Calculated properties

## diamond cubic Si (Fd$\bar{3}$m), zinc-fluorine pair (Zn$_\text{Si}$–F$_\text{i}$), charge +1, spin 1, about Cs symmetry, nucleus: Si with 4 Si at 2.34 to 2.36 Å, 6.81 Å from the atom with the most spin, mean of 2 alike
r2SCAN on HSE06 geometries results
remark: the ground state is unsure; not fully relaxed; sensitive to the k-mesh; the isotropic part lacks core polarization
isotropic ²⁹Si hyperfine coupling a: -7.44 MHz
axial ²⁹Si hyperfine coupling b (A∥ = a + 2b): -2.51 MHz